First-principles data

RbFeF4 in Pmmn was studied in PBEsol+DMFT at 600 K, paramagnetic, where its largest instantaneous local moment along one axis by DMFT equals 4.82 μB, its paramagnet's largest lasting local moment along one axis by DMFT equals 4.80 μB and its gap of the paramagnet by DMFT equals 4.9 eV.
Within PBEsol+DMFT at 600 K, paramagnetic, Dy3CoO6 in Cmc2_1, #36 (remark: 4f moments left out; 4f levels left out) is found to have a largest instantaneous local moment along one axis by DMFT of 3.69 μB, a paramagnet's largest lasting local moment along one axis by DMFT of 3.65 μB and a gap of the paramagnet by DMFT of 2.5 eV.
Within PBEsol+DMFT at 600 K, paramagnetic, Sr3Fe2O5 in Immm, #71 is found to have a largest instantaneous local moment along one axis by DMFT of 3.86 μB, a paramagnet's largest lasting local moment along one axis by DMFT of 3.80 μB and a gap of the paramagnet by DMFT of 1.5 eV.
Within PBEsol+DMFT at 600 K, paramagnetic, Sr2Mn2O5 in Pbam, #55 is found to have a largest instantaneous local moment along one axis by DMFT of 3.95 μB, a paramagnet's largest lasting local moment along one axis by DMFT of 3.85 μB and a gap of the paramagnet by DMFT of 1.37 eV.
Y2CuO4 in Cmce, #64 was studied in PBEsol+DMFT at 600 K, paramagnetic, where its largest instantaneous local moment along one axis by DMFT equals 0.92 μB and its paramagnet's largest lasting local moment along one axis by DMFT equals 0.79 μB.
spinel magnesium manganese(III) oxide in I4_1/amd, #141 was studied in PBEsol+DMFT at 600 K, paramagnetic, where its largest instantaneous local moment along one axis by DMFT equals 3.97 μB and its paramagnet's largest lasting local moment along one axis by DMFT equals 3.89 μB.
Within r²SCAN+DMFT at 600 K, paramagnetic, LaBi3Ni4O12 in P1, #1 is found to have a largest instantaneous local moment along one axis by DMFT of 1.88 μB and a paramagnet's largest lasting local moment along one axis by DMFT of 1.80 μB.
HfVI6 in P-31m was studied in PBEsol+DMFT at 600 K, paramagnetic, where its largest instantaneous local moment along one axis by DMFT equals 3.15 μB, its paramagnet's largest lasting local moment along one axis by DMFT equals 3.01 μB and its gap of the paramagnet by DMFT equals 1.37 eV.
MgMnTi2O6 in R3, #146 was studied in PBEsol+DMFT at 600 K, paramagnetic, where its largest instantaneous local moment along one axis by DMFT equals 4.81 μB, its paramagnet's largest lasting local moment along one axis by DMFT equals 4.79 μB and its gap of the paramagnet by DMFT equals 2.73 eV.
Within PBEsol+DMFT at 600 K, paramagnetic, Ni2SiO4 in Fd-3m is found to have a largest instantaneous local moment along one axis by DMFT of 1.91 μB, a paramagnet's largest lasting local moment along one axis by DMFT of 1.88 μB and a gap of the paramagnet by DMFT of 5.6 eV.
Within r²SCAN+DMFT at 600 K, paramagnetic, Ca2NbO4 in Pbam is found to have a largest instantaneous local moment along one axis by DMFT of 1.46 μB and a paramagnet's largest lasting local moment along one axis by DMFT of 0.85 μB.
Ni2Te3O8 in C2/c was studied in r²SCAN+DMFT at 600 K, paramagnetic, where its largest instantaneous local moment along one axis by DMFT equals 1.92 μB, its paramagnet's largest lasting local moment along one axis by DMFT equals 1.89 μB and its gap of the paramagnet by DMFT equals 4.5 eV.